Calculated properties

alpha-SeO₂ / r2SCAN+rVV10 / D_calc 4.24 g/cc / energy above the lowest-energy combination of other phases -198 meV/atom / cohesion energy 3.55 eV per atom; vs experiment: density 4.161 g/cm³ (selenolite, tetragonal, 299 K, X-ray diffraction)
Rb₂Ni₂S₃O₁₂ langbeinite / r2SCAN+U / D_calc 3.90 g/cc / energy above the lowest-energy combination of other phases -10 meV/atom
NaCl-type FeN / DFT-HSE06 / calculated energy band gap 0.69 eV
Mg₃Ca₃Li₂NaSbAs₂Te₃ (P3m1, no. 156) / DFT-r2SCAN / D_calc 3.68 g/cc / energy above the lowest-energy combination of other phases 50 meV/atom / cohesion energy 3.27 eV per atom
Ga₂BeGeN₄ (P4̄2m, no. 111) / DFT-r2SCAN / net magnetic moment μ 0.00 μB per atom
Zr₂B₂C (P6₃/mmc, no. 194), spin-orbit: if heavy / phonons alone in r2SCAN, at 300 K / ρph(300 K) 9.67 uOhm cm / electron MFP at 300 K (r²SCAN, incl. SOC correction if any) 30.6 nm
lithium silver telluride Li₂Ag₄Te₃ (P3̄m1, no. 164) / r2SCAN+rVV10 / net magnetic moment μ 0.00 μB per atom
barium gallium aluminum sulfide Ba₂GaAl₃S₈ (Pm, no. 6) / DFT-r2SCAN / net magnetic moment μ 0.00 μB per atom
rubidium lithium mercury fluoride Rb₂LiHgF₆ (Fm3̄m, no. 225) / DFT-r2SCAN / enthalpy of formation -2.37 eV per atom
Sn₂GeTe₃ (P3₁, no. 144) / strained cells' stresses (r2SCAN) / AMSET input longitudinal modulus 57 GPa
intermetallic Ca₂Rh₃In (R3̄m, no. 166), spin-orbit: if heavy / DFT-r2SCAN / r2SCAN logarithmically averaged phonon energy ħω_log, with the spin-orbit coupling correction if any 10.6 meV / r2SCAN London penetration depth λL in the clean limit, including any SOC correction 62 nm / r2SCAN superconducting coherence length in the clean limit, including any spin-orbit correction 448 nm / r2SCAN Fermi-surface spread of the superconducting gap Δk, including any spin-orbit correction 73 % / r2SCAN λ⟨ω²⟩ with spin-orbit correction where applied 72 meV² / Bc(0 K) 9 mT
Mg₃H₄O(011̄4) (P3̄m1, no. 164) / r2SCAN+rVV10 / specific surface energy 0.71 J/m²
intermetallic V₂Mo₃(011̄5) (R3̄m, no. 166) / DFT-r2SCAN / work function Φ 4.62 eV
Ga₄Si₃O₁₂ (I4̄2d, no. 122) / DFT-HSE06 / calculated energy band gap 5.81 eV
Zr5C4N (R-3m) / DFT-r2SCAN / D_calc 6.67 g/cc / energy above the lowest-energy combination of other phases 10 meV/atom / cohesion energy 7.58 eV per atom / DOS(EF) 0.16 per eV per atom
Co3Cu (Pm-3m) / DFT-r2SCAN / G 86 GPa / Young's modulus (Y) 225 GPa
indium gallium tin oxide InGa₂SnO₆ (Pnnm, no. 58), (101) face / DFT-r2SCAN / specific surface energy 0.28 J/m²
cadmium zinc selenide Cd₂ZnSe₃ (Imm2, no. 44) / r2SCAN+rVV10 / G 18 GPa / Young's modulus (Y) 50 GPa
intermetallic Mo₂Tc (P3̄m1, no. 164) / r2SCAN+rVV10 / D_calc 10.63 g/cc / energy above the lowest-energy combination of other phases 63 meV/atom / cohesion energy 6.16 eV per atom / DOS(EF) 0.93 per eV per atom
Sr3PbSeS3 (P4/mmm) / r2SCAN+rVV10 / incompressibility 54 GPa
CuAgP4 (P-1), (100) surface / DFT-r2SCAN / specific surface energy 0.42 J/m²
Li2CdSi (P63/mmc) / r2SCAN+rVV10 / incompressibility 46 GPa
SnC2H6F2 (P21/c) / r2SCAN+rVV10, calibrated / IS (119Sn) 1.37 mm/s
intermetallic TaVMn₂ (Fm3̄m, no. 225) / DFT-r2SCAN / atomic volume 12.9 Å3/atom
intermetallic Ta₆Zn₇(112̄6) (R3̄m, no. 166) / DFT-r2SCAN / work function Φ 4.38 eV
ZnAlAsSe (R3m), temperature: 300 / r2SCAN+rVV10 / lattice contribution to the c-axis thermal conductivity at 300 K from Boltzmann transport theory at the r2SCAN level 16.93 W/m-K
magnesium tin nitride MgSnN₂ (R3̄m, no. 166) / DFT-r2SCAN / enthalpy of formation -0.44 eV per atom
strontium cerium oxide Sr₂CeO₄ (Pbca, no. 61) / DFT-r2SCAN / calculated energy band gap 2.59 eV
lithium iodide Li₁₃I₁₇ (C2, no. 5) / r2SCAN+D4 (remark: without LO-TO splitting) / highest-frequency Γ mode without LO–TO splitting 282 cm-1
alpha-MnSO₄ / r2SCAN+U / G 37 GPa / Young's modulus (Y) 94 GPa
KNaSi2O5 (P21/c), (010) surface / r2SCAN+rVV10 / valence band maximum below the vacuum level 5.68 eV
bismuth scandium oxide Bi₃ScO₇ (C222₁, no. 20) / DFT-r2SCAN / enthalpy of formation -1.68 eV per atom